| Formula | Case | Method | Result |
|---|---|---|---|
| gaseous SiH2Ph⁺ | singlet, cation of: dihydrido(phenyl)silicon | ωB97X-D3(BJ) | ZPE correction 2.955 eV |
| gaseous Si(CF3)Cl3⁻ | doublet, anion of: trichloro(trifluoromethyl)silane | ωB97X-D3(BJ) | ZPE correction 0.499 eV; smallest harmonic wavenumber 46 cm^-1; highest normal-mode frequency (harmonic) 1213 cm^-1 |
| gaseous SrF2 | name: strontium difluoride | ωB97X-D3(BJ) | ZPE correction 0.063 eV |
| gaseous IrOCl4 | name: tetrachlorooxoiridium | ωB97X-D3(BJ) | ZPE correction 0.241 eV; smallest harmonic wavenumber 86 cm^-1; highest normal-mode frequency (harmonic) 1044 cm^-1 |
| gaseous CF3CF=CH2⁺ | doublet, cation of: 2,3,3,3-tetrafluoropropene | ωB97X-D3(BJ) | ZPE correction 1.328 eV |
| gaseous TaO2⁻ | singlet, anion of: tantalum dioxide | ωB97X-D3(BJ) | ZPE correction 0.136 eV |
| gaseous GeCl(OH)⁻ | doublet, anion of: chloro(hydroxo)germanium | ωB97X-D3(BJ) | ZPE correction 0.367 eV |
| gaseous VO(NH2)2 | name: diamidooxovanadium | ωB97X-D3(BJ) | ZPE correction 1.465 eV; smallest harmonic wavenumber 114 cm^-1; highest normal-mode frequency (harmonic) 3662 cm^-1 |